BaCaSn2O6 (space group Pmn21), S substituting for O (site 1 of 4), 1 in 24 | MS-B86bl (remark: doubtful: it includes the strain energy of another functional's geometry) | substitutional energy 3.73 eV
chalcopyrite-type ZnGeP2, substitutional Te on the Ge site, 1 of 8 replaced | DFT (r2SCAN) | substitutional energy 3.00 eV
In7AsSb6 (space group I-4m2), substitutional Hg on the In site (site 2 of 4), 1 of 14 replaced | DFT-LDA (remark: doubtful: it includes the strain energy of another functional's geometry) | substitutional energy 0.66 eV
Pd (space group Fm-3m), Ge substituting for Pd, 1 in 27 | hybrid DFT (HSE06) (remark: doubtful: it includes the strain energy of another functional's geometry) | substitutional energy -2.48 eV
In8PAs7 (space group Cm), substitutional Fe on the In site (site 5 of 8), 1 of 16 replaced | hybrid DFT (HSE06) | substitutional energy 1.19 eV
In6As5Sb (space group P-1), substitutional Se on the As site (site 2 of 3), 1 of 10 replaced | DFT-LDA (remark: doubtful: it includes the strain energy of another functional's geometry) | substitutional energy -0.92 eV
Ir3Sn7 (space group Im-3m), substitutional Ni on the Ir site, 1 of 12 replaced | DFT (PBEsol) | substitutional energy 0.93 eV
BaMgCu2 (space group R-3m), substitutional Pb on the Mg site, 1 of 8 replaced | r2SCAN+rVV10 | substitutional energy -0.45 eV
InTe (space group Fm-3m), substitutional Ag on the In site, 1 of 16 replaced | DFT-LDA (remark: doubtful: it includes the strain energy of another functional's geometry) | substitutional energy 0.63 eV
Ca2Y3S6 (space group C2/m), substitutional Cl on the S site (site 2 of 2), 1 of 18 replaced | DFT (r2SCAN) | substitutional energy 0.88 eV
Ti6Ga2C (space group P-62m), substitutional Zr on the Ti site (14-fold site), 1 of 18 replaced | DFT (r2SCAN) | substitutional energy 0.57 eV
SrSiO3 (space group Pna21), substitutional Sb on the Si site, 1 of 8 replaced | DFT (r2SCAN) | substitutional energy 6.66 eV
Ti5C3P2 (space group R-3m), substitutional B on the C site (site 1 of 2), 1 of 12 replaced | DFT (PBEsol) | substitutional energy 0.98 eV
SnZrCl6 (space group R-3), Sb substituting for Sn, 1 in 4 | PET-OMat-S (machine-learned potential) | substitutional energy 1.67 eV
L12 Pt3Sn (space group Pm-3m), Cd substituting for Sn, 1 in 8 | r2SCAN+SOC | substitutional energy 0.20 eV
LaSc3Al8 (space group Cm), substitutional Ti on the Sc site (next to 12 Al, 3 La and 1 Sc), 1 of 9 replaced | DFT (PBEsol) | substitutional energy 0.85 eV